Simulation summary

an isolated pair of neutral Ca and Xe atoms, lowest electronic state found, positive if the Xe end is positive by scalar-relativistic r²SCAN -> dipole moment μ at an interatomic distance of 3.25 Å 3.19 D, dipole moment μ at an interatomic distance of 3.5 Å 2.51 D, dipole moment μ at an interatomic distance of 3.75 Å 1.85 D, dipole moment μ at an interatomic distance of 4 Å 1.29 D, dipole moment μ at an interatomic distance of 4.4 Å 0.64 D
gaseous SbO(OH)2, name: dihydroxooxoantimony by ωB97M-V without VV10//ωB97X-D3(BJ) -> permanent electric dipole moment 1.40 D
gaseous GeCl3(NiPr2) by PBE0-D3(BJ) -> permanent electric dipole moment 3.33 D, E_HOMO -7.00 eV, calculated H-L gap 5.57 eV, zero-point vibrational correction 524.8 kJ/mol, standard entropy S° at 298 K 526 J/(mol K), calculated harmonic wavenumber of the strongest IR absorption band 436 cm^-1
gaseous InC6H16NO, the monomer of In2(dmae)2(Me)4, from the crystal with space group Pccn, 4 formula units per primitive cell by rev-vdW-DF2 -> dipole moment magnitude 4.40 D
isolated neutral V–Tl diatomic system, lowest electronic state found, positive if the Tl end is positive by scalar-relativistic r²SCAN -> dipole moment μ at an interatomic distance of 1.3 Å -0.25 D, dipole moment μ at an interatomic distance of 1.4 Å -2.10 D, dipole moment μ at an interatomic distance of 1.5 Å -2.12 D, dipole moment μ at an interatomic distance of 1.6 Å -1.98 D, dipole moment μ at an interatomic distance of 1.8 Å -0.72 D, dipole moment μ at an interatomic distance of 2 Å -1.16 D
gaseous TiCl3(NEt2) by PBE0-D3(BJ) -> permanent electric dipole moment 4.53 D, E_HOMO -7.56 eV, calculated H-L gap 4.82 eV, zero-point vibrational correction 376.6 kJ/mol, standard entropy S° at 298 K 488 J/(mol K), calculated harmonic wavenumber of the strongest IR absorption band 488 cm^-1
gaseous ZnMe2(OMe2), name: (dimethyl ether)dimethylzinc by ωB97M-V without VV10//ωB97X-D3(BJ) -> permanent electric dipole moment 3.19 D
gaseous BH2N(CH3)2 by ωB97X-D3(BJ) -> magnitude of the dipole moment 2.03 D